{"formula": "LaYO3", "sg": "P-6m2", "case": "neutral Y vacancy, 45-atom cell, from the pure elements", "xc": "GGA-PBEsol", "energy of formation [eV]": 11.86}
{"formula": "OsBiSe", "sg": "P2_1/c, monoclinic", "case": "(010) face, thickness t = 6.4 Å", "xc": "r²SCAN", "electron affinity (EA) [eV]": 4.38}
{"formula": "Ir2Co5", "sg": "C2/m, monoclinic", "xc": "GGA-PBEsol", "average volume per atom [Å^3/atom]": 11.2}
{"formula": "IrO3", "sg": "R-3c", "case": "(11-20) surface, 4.8 Å film", "xc": "MACE-MPA-0 (machine-learned potential)", "E_surf [J m⁻²]": 0.57}